Computed values

At the PW91 level, a neutral Zr-on-Ni antisite in C16 Zr2Ni (I4/mcm) (24-atom cell) shows a DOS within ~0.4 eV of E_F of 1.202 states/eV per atom.

According to DFT-PBEsol, Au_Co in B20 cobalt monosilicide (1/16 substitution) (remark: doubtful: it includes the strain energy of another functional's geometry) has a substitution energy of 2.89 eV.

At the DFT-PBE level, the (110) surface of WMoGeSi3 (#99) (9.1 Å slab) shows a DOS within ~0.2 eV of E_F of 0.476 states/eV per atom.

At the DFT-PBEsol level, neutral Sc_Hf in ScHf2C3 (#164) (24-atom supercell) shows an average displacement of first-nearest-neighbor atoms away from the defect site of 0.019 Å and a largest displacement of a host atom of 0.023 Å.